Computed values

[DFT (r2SCAN)] Zr5Zn in P4/mmm, #123: volume = 22 Å³/atom
[r²SCAN+rVV10] C6H7NO3 in P2_1/m, #11, under 3 GPa: calculated direct gap E_g,dir = 3.288 eV
[DFT-PBEsol] ZnWSe4 in P2/c, #13: mean bond length between the Zn site and its 6 nearest neighbours = 2.623 Å
[DFT-PBEsol] TaCoIr in P6_3/mmc, #194: θ_D^el = 384.8 K